First-principles data

| Crystal | Space group | System | Method | Remark | Result |
|---|---|---|---|---|---|
| magnesium scandium hafnium nitride (MgSc$_2$HfN$_4$) | P2/m | +1% uniaxial strain along [100] | PET-OMAD-S (machine-learned potential) | - | strain energy per atom 1.292 meV/atom; tension-positive uniaxial stress 3.727 GPa |
| K3NaMoWO8 | P3m1 | +0.5% uniaxial strain along [11-20] | PBEsol | - | strain energy per atom 0.060 meV/atom; tension-positive uniaxial stress 0.215 GPa |
| InAl4N2P3 | R3m | +1% biaxial strain in the (10-10) plane | PBEsol | - | strain energy per atom 1.919 meV/atom; avg. in-plane stress (+ = tension) 1.802 GPa |
| Ge$_3$Si$_5$ | R3m | +0.8% uniaxial strain along [0001] | optPBE-vdW | - | strain energy per atom 0.642 meV/atom; tension-positive uniaxial stress 1.255 GPa |
| HfGeO$_4$ | Cmmm | +1% biaxial strain in the (001) plane | vdW-DF-cx | - | strain energy per atom 2.475 meV/atom; avg. in-plane stress (+ = tension) 3.873 GPa |
| copper silver chloride (Cu$_3$AgCl$_4$) | I-42m | +1.6% biaxial strain in the (001) plane, other dimensions held | r2SCAN+D4 | - | strain energy per atom 3.481 meV/atom; avg. in-plane stress (+ = tension) 1.636 GPa |
| CV$_2$ | P-3m1 | -1.2% uniaxial strain along [11-20] | GFN1-xTB (tight binding) | - | strain energy per atom 0.744 meV/atom; tension-positive uniaxial stress -2.407 GPa |
| pyrite-type ZnO$_2$ | - | -4.5% biaxial strain in the (001) plane, other dimensions held | AM05 | - | strain energy per atom 51.13 meV/atom; avg. in-plane stress (+ = tension) -21.32 GPa |
| Si$_5$C | P3m1 | +1.6% biaxial strain in the (0001) plane, other dimensions held | MACE-MPA-0 (machine-learned potential) | - | strain energy per atom 4.740 meV/atom; avg. in-plane stress (+ = tension) 2.701 GPa |
| Cs$_5$F$_4$Cl | C2/m | +2.25% shear strain between [100] and [010] | r2SCAN | - | strain energy per atom 0.689 meV/atom; shearing stress 0.327 GPa |
| LaAg$_2$GeSi | I4mm | +1.2% biaxial strain in the (001) plane | SevenNet-0 (machine-learned potential) | - | strain energy per atom 1.643 meV/atom; avg. in-plane stress (+ = tension) 1.034 GPa |
| Au$_2$CuSn intermetallic | R3m | -1.5% biaxial strain in the (10-10) plane | SevenNet-0 (machine-learned potential) | - | strain energy per atom 0.721 meV/atom; avg. in-plane stress (+ = tension) -0.377 GPa |
| calcium tin oxide (Ca$_2$Sn$_3$O$_8$) | C2/m | +1% uniaxial strain along [010] | PBEsol | - | strain energy per atom 0.719 meV/atom; tension-positive uniaxial stress 1.661 GPa |
| strontium manganese antimonide (SrMn$_2$Sb$_2$) | P-3m1 | +1% biaxial strain in the (0001) plane | SevenNet-l3i5 (machine-learned potential) | not the ground state | strain energy per atom 0.948 meV/atom; avg. in-plane stress (+ = tension) 0.535 GPa |
| RbCl$_2$F | P4/mmm | +1% uniaxial strain along [100] | LDA | - | strain energy per atom 0.078 meV/atom; tension-positive uniaxial stress 0.260 GPa |
| Li2GeMoN4 | I-4 | +1% biaxial strain in the (001) plane | PBEsol | - | strain energy per atom 0.723 meV/atom; avg. in-plane stress (+ = tension) 0.974 GPa |
| In2Ga2As3Sb | P3m1 | +1% biaxial strain in the (0001) plane | PET-OMat-S (machine-learned potential) | - | strain energy per atom 1.638 meV/atom; avg. in-plane stress (+ = tension) 0.919 GPa |
| magnesium zinc oxide (Mg$_3$Zn$_4$O$_7$) | R3m | +1% biaxial strain in the (0001) plane | PBEsol | - | strain energy per atom 1.836 meV/atom; avg. in-plane stress (+ = tension) 2.473 GPa |
| SrCaGe$_2$Se$_4$ | P2/m | -2.4% biaxial strain in the (001) plane | PET-OMat-S (machine-learned potential) | - | strain energy per atom 7.841 meV/atom; avg. in-plane stress (+ = tension) -2.075 GPa |
| YInAl2N4 | I-4 | +4.5% biaxial strain in the (001) plane, other dimensions held | r2SCAN | - | strain energy per atom 54.90 meV/atom; avg. in-plane stress (+ = tension) 13.72 GPa |
| copper zinc iodide (Cu$_2$ZnI$_4$) | I-42m | +1% uniaxial strain along [100] | GFN1-xTB (tight binding) | - | strain energy per atom 0.198 meV/atom; tension-positive uniaxial stress 0.193 GPa |
| barium strontium chloride (Ba$_2$SrCl$_6$) | P-62m | +4.5% shear strain between [1-100] and [0001] | PBEsol | - | strain energy per atom 3.407 meV/atom; shearing stress 0.909 GPa |
| indium nitride (InN) | - | +3% shear strain between [1-100] and [0001] | r2SCAN | - | strain energy per atom 2.207 meV/atom; shearing stress 1.512 GPa |
| ferroelectric orthorhombic HfO$_2$ | - | +2% biaxial strain in the (100) plane | PET-OMAD-S (machine-learned potential) | - | strain energy per atom 11.94 meV/atom; avg. in-plane stress (+ = tension) 8.827 GPa |
| BaTiP2S8 | P-3 | +4.5% biaxial strain in the (0001) plane | PBEsol | - | strain energy per atom 20.34 meV/atom; avg. in-plane stress (+ = tension) 3.120 GPa |
| calcite CaCO$_3$ | R-3c | +1.5% biaxial strain in the (10-10) plane | PBEsol | - | strain energy per atom 1.554 meV/atom; avg. in-plane stress (+ = tension) 1.638 GPa |
| Na2HgO2 | I4/mmm | -1.5% uniaxial strain along [100], other dimensions held | PBEsol+D3 | - | strain energy per atom 0.850 meV/atom; tension-positive uniaxial stress -1.288 GPa |
| InSbSe3 | Cmc21 | +3% uniaxial strain along [100] | MACE-MPA-0+D3(BJ) (machine-learned potential) | - | strain energy per atom 3.508 meV/atom; tension-positive uniaxial stress 1.390 GPa |
| In$_3$Ga$_2$As$_4$Sb | R3m | +2% biaxial strain in the (0001) plane, other dimensions held | HSE06 | - | strain energy per atom 8.908 meV/atom; avg. in-plane stress (+ = tension) 2.482 GPa |
| indium telluride (InTe) | R3m | -4.5% biaxial strain in the (0001) plane, other dimensions held | r2SCAN+D3(BJ) | - | strain energy per atom 37.55 meV/atom; avg. in-plane stress (+ = tension) -4.076 GPa |
| SrAg$_2$Ga intermetallic | R-3m | +0.8% uniaxial strain along [1-100] | SevenNet-0 (machine-learned potential) | - | strain energy per atom 0.254 meV/atom; tension-positive uniaxial stress 0.404 GPa |
| barium tungsten fluoride (BaWF$_6$) | Fm-3m | +2% uniaxial strain along [001] | vdW-DF3-opt1 | - | strain energy per atom 3.038 meV/atom; tension-positive uniaxial stress 1.977 GPa |